hybrid DFT (HSE06) gives the B_{In} defect in zinc-blende InP (neutral charge state) a separation between the boron atom and each of its 4 nearest phosphorus atoms of 2.10 Å and a B–P bond-stretching force constant (4 nearest P neighbours) of 3.6 eV/Å².
DFT (r2SCAN) predicts that C impurity on an interstitial site at the 35.4° Σ27 (1 -4 1)/(-11 -4 5) asymmetric boundary in bcc Mo (site no. 57 of 67 in order of increasing energy from a machine-learning potential, 0.79 solutes per nm²) has a shortest C-Mo contact of 1.98 Å, a Bader charge of the C solute of -1.52 e and a Voronoi volume of the C solute of 9.5 Å³.
DFT (r2SCAN) predicts that the Mg_{Zn} defect in InGaZnO4 (space group #10) (Ga and Zn ordered in rows, charge 0, Cs symmetry, atom: the defect's Mg, with 5 O as neighbours) has an Einstein wavenumber ν̃_E in the stiffest direction with the remaining atoms held fixed of 409 cm-1, a single-atom vibrational frequency along the axis of intermediate stiffness with all other atoms frozen of 405 cm-1 and a single-atom vibrational frequency in the softest direction with all other atoms frozen of 343 cm-1.
RPBE ΔSCF on r²SCAN+rVV10 geometries gives a Cl atom (bonded to Si; one of 6 alike) of gaseous hexachlorodisilane (Si2Cl6) (isolated molecule) a binding energy E_b of the chlorine 2p3/2 level with respect to the vacuum level on a scale anchored to one measured peak of 206.33 eV and a Cl 2p3/2 binding energy minus that of Cl bonded to H in gaseous HCl of -1.06 eV.